DFT results

When W on Hf's site next to a vacancy of O in monoclinic HfO2 (space group P21/c) (charge -1, spin 3/2, on the O site with 3 Hf at a mean 2.08 Å, about C1 symmetry) is calculated with DD-PBE0 on HSE06 geometries, the integrated spin density summed over all Hf sites is 0.23 electrons, the integrated spin density summed over all O sites is 0.60 electrons and the integrated spin density summed over all W sites is 2.17 electrons.

When Y_{Zr} in ordered Hf0.5Zr0.5O2 (space group Pc, No. 7) (polar orthorhombic phase, Hf and Zr in alternate (001) planes, charge +1, spin 1, about C1 symmetry) is calculated with HSE06 (remark: a lower, rearranged state exists), the integrated spin density summed over all Hf sites is -0.04 electrons, the integrated spin density summed over all O sites is 2.08 electrons, the integrated spin density summed over all Y sites is -0.01 electrons and the integrated spin density summed over all Zr sites is -0.03 electrons.